According to PBE0-D3(BJ), the gas-phase reaction OsO2 → OsO + O has an Os-O bond length to the leaving ligand in the reactant of 1.676 angstrom, a Σ(Wiberg-Mayer bond orders) to the leaving ligand of 1.75, a compliance-based force constant of the bond that breaks of 921 N/m, a sum of Bader atomic charges over the leaving ligand in the reactant of -0.76 e and an electronic bond dissociation energy without fragment relaxation of 616 kJ/mol.